Calculated properties

## clean Mo(110) surface versus an a-SiO₂ surface with 4.1 OH groups per nm², initial uptake of tricarbonyl(trimethylenemethane)ruthenium after the inhibitor acetylacetone (enol) (100 Pa; a full layer wherever it stays), precursor at 10 Pa
transition-state theory on r2SCAN+rVV10 (no better than guessing on published processes) results
remark: this method missed its lab check on sticking probabilities; first steps on ideal surfaces, not a film's selectivity; one patch of a glass that a learned potential made; the reference surface relaxed to a lower form; the slab has a lower form; this approach missed its lab check on selectivity; uptake on Mo(110) may be too high
log10(R_Mo(110)/R_SiO₂) for uptake at 150 °C: -25.6